{"compound": "AgH2N", "space_group": "I-4, No. 82", "method": "PBEsol+SOC", "formation energy per atom [eV/atom]": 0.14}
{"compound": "NbPtSe2Te2", "space_group": "P2/m", "method": "r²SCAN+rVV10", "remark": "doubtful: it includes the strain energy of another functional's geometry", "formation energy per atom [eV/atom]": -0.42}
{"compound": "Co2BaPAs", "space_group": "I4mm, No. 107", "method": "DFT (LDA)", "formation energy per atom [eV/atom]": -0.81}
{"compound": "TiHfSr2O6", "space_group": "I4/m, No. 87", "method": "DFT-PBEsol", "formation energy per atom [eV/atom]": -3.33}
{"compound": "L13 CuPt3", "method": "PET-OMAD-S (machine-learned potential)", "formation energy per atom [eV/atom]": -0.12}
{"compound": "Ti2V3Ge3", "space_group": "P63/mcm, No. 193", "method": "PET-OMat-S (machine-learned potential)", "formation energy per atom [eV/atom]": -0.40}
{"compound": "TaC", "space_group": "R3m", "experiment": "TaC (Fm-3m): formation enthalpy -146.5 kJ/mol (298 K)", "method": "rev-vdW-DF2", "formation energy per atom [eV/atom]": 0.05}
{"compound": "SiGe5N8", "space_group": "Pm, No. 6", "method": "DFT-PBE", "remark": "doubtful: it includes the strain energy of another functional's geometry", "formation energy per atom [eV/atom]": -0.14}
{"compound": "Ti5SSe5Te4", "space_group": "P3m1, No. 156", "method": "optB86b-vdW", "remark": "doubtful: it includes the strain energy of another functional's geometry", "formation energy per atom [eV/atom]": -1.02}
{"compound": "SnCd2Se2Te", "space_group": "P3m1, No. 156", "method": "DFT-PBE", "formation energy per atom [eV/atom]": -0.40}
{"compound": "Ge7SeTe6", "space_group": "R3, No. 146", "method": "DFT-r2SCAN", "formation energy per atom [eV/atom]": -0.05}
{"compound": "SnCuPd2", "space_group": "P-6m2, No. 187", "method": "DFT-r2SCAN", "remark": "doubtful: it includes the strain energy of another functional's geometry", "formation energy per atom [eV/atom]": -0.15}
{"compound": "TiLu4O4Se4", "space_group": "C2/m, No. 12", "method": "DFT-PBE", "formation energy per atom [eV/atom]": -2.67}
{"compound": "Ti4MoN5", "space_group": "R-3m", "method": "DFT-PBEsol", "remark": "doubtful: it includes the strain energy of another functional's geometry", "formation energy per atom [eV/atom]": -1.86}
{"compound": "B2NP", "space_group": "P-6m2, No. 187", "method": "DFT (LDA)", "formation energy per atom [eV/atom]": 0.09}
{"compound": "PbRe6GeC2", "space_group": "P4/mmm, No. 123", "method": "MS2", "remark": "doubtful: it includes the strain energy of another functional's geometry", "formation energy per atom [eV/atom]": 0.72}